Mg15Sc in P-6m2 | hybrid DFT (HSE06) | electronic DOS in a window of about ±0.4 eV centered on the Fermi energy 0.405 states/eV per atom